Computed values

Task: estimate the r2SCAN result for In2 N6 Sc3 Y1 (Amm2, orthorhombic) ((001)-plane biaxial strain: -2.4%).
Answer: energy relative to the unstrained cell 17.82 meV/atom and mean in-plane stress, positive in tension -9.588 GPa

Task: estimate the PBEsol result for Sn4S3Te (Amm2) (+0.8% biaxial strain in the (100) plane).
Answer: energy relative to the unstrained cell 0.750 meV/atom and mean in-plane stress, positive in tension 0.650 GPa

Q: What does EAM (force field) give for Mo8 Ta1 (I4/mmm, tetragonal) ((100)-plane biaxial strain: +0.5%)?
A: The energy relative to the unstrained cell is 1.133 meV/atom and the mean in-plane stress, positive in tension is 2.283 GPa.

Task: estimate the PET-OMAD-S (machine-learned potential) result for C11b Ti₂Pd (strained +0.75% in shear between [100] and [001]).
Answer: energy relative to the unstrained cell 0.248 meV/atom and shear stress 0.662 GPa

Q: What does SevenNet-0 (machine-learned potential) give for CuAl2-type dichromium boride (+2% [001] uniaxial strain)?
A: The energy relative to the unstrained cell is 2.747 meV/atom and the uniaxial stress, positive in tension is 4.562 GPa.

Task: estimate the PBEsol result for V3Co (Pm-3n) (+3% uniaxial strain along [110], other dimensions held).
Answer: energy relative to the unstrained cell 12.32 meV/atom and uniaxial stress, positive in tension 10.52 GPa

Q: What does MEAM (force field) give for L12 TiCo₃ (under biaxial strain of +3% in the (110) plane, other dimensions fixed)?
A: The energy relative to the unstrained cell is 27.16 meV/atom and the mean in-plane stress, positive in tension is 11.53 GPa.

Q: What does Stillinger-Weber (force field) give for S1 Te5 Zn6 (P3m1, trigonal) ((10-10)-plane biaxial strain: -3%)?
A: The energy relative to the unstrained cell is 17.10 meV/atom and the mean in-plane stress, positive in tension is -3.631 GPa.

Task: estimate the SG4 result for Ag3 Pt4 Sn1 (I4/mmm, tetragonal) ((110)-plane biaxial strain: +1.2%).
Answer: energy relative to the unstrained cell 3.853 meV/atom and mean in-plane stress, positive in tension 3.175 GPa

Task: estimate the PET-MAD-S 1.6 (machine-learned potential) result for Au1 In2 (Pnma, orthorhombic) (under biaxial strain of +2% in the (010) plane, other dimensions fixed).
Answer: energy relative to the unstrained cell 6.270 meV/atom and mean in-plane stress, positive in tension 2.118 GPa

Q: What does PET-OMAD-S (machine-learned potential) give for Ag1 Cu4 Ru2 (R3m, rhombohedral) ((0001)-plane biaxial strain: +0.75%)?
A: The energy relative to the unstrained cell is 1.736 meV/atom and the mean in-plane stress, positive in tension is 2.822 GPa.

Task: estimate the MACE-MPA-0 (machine-learned potential) result for Hf4Zr2FeAs2 (Amm2) (-1% uniaxial strain along [010]).
Answer: energy relative to the unstrained cell 0.855 meV/atom and uniaxial stress, positive in tension -1.449 GPa

Task: estimate the PET-OMat-S (machine-learned potential) result for C4 Cr1 Ti1 V2 (R3m, rhombohedral) ((0001)-plane biaxial strain: +1.5%).
Answer: energy relative to the unstrained cell 6.695 meV/atom and mean in-plane stress, positive in tension 7.636 GPa

Task: estimate the PBEsol result for Ru3Co2 (I4/mmm) (-1.2% uniaxial strain along [001]).
Answer: energy relative to the unstrained cell 1.609 meV/atom and uniaxial stress, positive in tension -3.193 GPa

Task: estimate the bond-order (force field) result for SC16 gallium(III) arsenide ((001)-plane biaxial strain: +1.6%).
Answer: energy relative to the unstrained cell -32.42 meV/atom and mean in-plane stress, positive in tension 4.116 GPa

Q: What does PET-OMat-S (machine-learned potential) give for CuAl2-type iron distannide ((001)-plane biaxial strain: -2.4%)?
A: The energy relative to the unstrained cell is 12.98 meV/atom and the mean in-plane stress, positive in tension is -4.818 GPa.

Task: estimate the r²SCAN+D3(BJ) result for C4H5BrClN3 (P-1) (+4.5% biaxial strain in the (001) plane, other dimensions held).
Answer: energy relative to the unstrained cell 3.699 meV/atom and mean in-plane stress, positive in tension 0.892 GPa

Task: estimate the GFN1-xTB (tight binding) result for 413 MAX phase Ti₄AlN₃ ((10-10)-plane biaxial strain: +1%).
Answer: energy relative to the unstrained cell 2.010 meV/atom and mean in-plane stress, positive in tension 3.095 GPa

Q: What does r²SCAN+rVV10 give for C12H16CdN2S8 (C2/m) (+1.6% biaxial strain in the (010) plane)?
A: The energy relative to the unstrained cell is 0.574 meV/atom and the mean in-plane stress, positive in tension is 0.434 GPa.

Task: estimate the optPBE-vdW result for Pt1 S6 Te2 (C2/m, monoclinic) (+1.5% uniaxial deformation along [010], cell otherwise fixed).
Answer: energy relative to the unstrained cell 1.762 meV/atom and uniaxial stress, positive in tension 1.640 GPa

Q: What does PBEsol give for Al2SSe2 (Cc) (+0.5% uniaxial strain along [001])?
A: The energy relative to the unstrained cell is 0.110 meV/atom and the uniaxial stress, positive in tension is 0.331 GPa.

Task: estimate the PET-OMAD-S (machine-learned potential) result for Co1 Pd2 Si4 Ti2 (P-3m1, trigonal) (+1.6% uniaxial deformation along [11-20], cell otherwise fixed).
Answer: energy relative to the unstrained cell 2.785 meV/atom and uniaxial stress, positive in tension 3.575 GPa

Q: What does GFN1-xTB (tight binding) give for Al7 P6 Sb1 (Cm, monoclinic) (+0.75% [010] uniaxial strain)?
A: The energy relative to the unstrained cell is 0.367 meV/atom and the uniaxial stress, positive in tension is 0.718 GPa.

Q: What does PBEsol give for InGa5B2P8 (R3m) (+0.8% uniaxial strain along [0001])?
A: The energy relative to the unstrained cell is 0.636 meV/atom and the uniaxial stress, positive in tension is 1.540 GPa.

Task: estimate the HSE06 result for Ca1 Cu1 O2 (Cmmm, orthorhombic) (+0.5% [001] uniaxial strain).
Answer: energy relative to the unstrained cell 0.186 meV/atom and uniaxial stress, positive in tension 0.972 GPa

Q: What does PET-OMat-S (machine-learned potential) give for Zr2Ti5C3N4 (R3m) (-1.2% biaxial strain in the (0001) plane)?
A: The energy relative to the unstrained cell is 4.795 meV/atom and the mean in-plane stress, positive in tension is -6.018 GPa.

Task: estimate the PET-OMAD-S (machine-learned potential) result for Rb2 S4 Sn2 Sr1 (C2/m, monoclinic) (under biaxial strain of +2% in the (001) plane, other dimensions fixed).
Answer: energy relative to the unstrained cell 4.141 meV/atom and mean in-plane stress, positive in tension 1.064 GPa

Q: What does PBEsol give for Hg5 Se5 Te1 Zn1 (P3, trigonal) ((0001)-plane biaxial strain: +3%)?
A: The energy relative to the unstrained cell is 12.43 meV/atom and the mean in-plane stress, positive in tension is 2.396 GPa.

Task: estimate the PBEsol result for Cd1 Cs1 Pr1 Se3 (Cmcm, orthorhombic) (under biaxial strain of -3% in the (001) plane, other dimensions fixed) (remark: doubtful).
Answer: energy relative to the unstrained cell 10.67 meV/atom

Q: What does PET-OMAD-S (machine-learned potential) give for La2 Na1 O6 Ta1 (P2₁/c, monoclinic) ((001)-plane biaxial strain: -0.5%)?
A: The energy relative to the unstrained cell is 0.363 meV/atom and the mean in-plane stress, positive in tension is -0.834 GPa.

Q: What does r2SCAN give for H9 Li2 Mg1 Ni3 (P-3m1, trigonal) (under biaxial strain of +3% in the (0001) plane, other dimensions fixed) (remark: doubtful)?
A: The energy relative to the unstrained cell is 8.622 meV/atom.

Q: What does PBEsol give for stannite Cu₂CdGeTe₄ (+2% uniaxial deformation along [001], cell otherwise fixed)?
A: The energy relative to the unstrained cell is 2.254 meV/atom and the uniaxial stress, positive in tension is 1.368 GPa.